harmonic transition-state theory on rev-vdW-DF2 predicts that the reaction SiN(CH3)2* → N(CH3)2* + Si* on Co/Si-terminated CoSi2(110) (remark: this method missed its lab check on barriers) has a decadic logarithm of the forward rate coefficient in s⁻¹ at 200 °C of 0.7, a decadic logarithm of the forward rate coefficient in s⁻¹ at 300 °C of 2.6, a decadic logarithm of the forward rate coefficient in s⁻¹ at 400 °C of 3.9 and a log₁₀(k_−1/s⁻¹), reverse step, per site with θ = 1 for each reacting adsorbate, T = 300 °C of 4.9.